DFT results

compound; space group; functional; remark; electron effective mass [m_e]
ZnCN2 (zinc cyanamide); R-3m; DFT (LDA); -; 0.66
BeNaSb; P-6m2; DFT (r2SCAN); doubtful; 0.37
AlGeP; P3m1; DFT (LDA); -; 0.35
HfNb2O8Sr; C2/m; HLE17; -; 1.16
BaLa2Se4; Fd-3m; r²SCAN+D3(BJ); -; 0.64
Lu3O4Br; P4/mmm; DFT-PBEsol; -; 0.33
Cs2YLuS4; P-3m1; DFT (r2SCAN); -; 0.50
AsLuOZn; R-3m; r²SCAN+D3(BJ); -; 0.29
TlPS2TeSe; P1; SCAN; doubtful; 0.34
AlAs7Ga5In; R3m; hybrid DFT (HSE06); -; 0.06
Ga2GeTe; I-42d; hybrid DFT (HSE06); -; 0.05
Cd2Mg4S3Te3; P1; DFT (r2SCAN); -; 0.22
AgInSiS4; I-4; DFT (r2SCAN); -; 0.31
ordered LiIn0.5Ga0.5Se2; I-42m; DFT (LDA); -; 0.15
ordered CsK0.5Rb0.5S; P-4m2; hybrid DFT (HSE06); -; 0.36
PRhTi; F-43m; WC; -; 0.57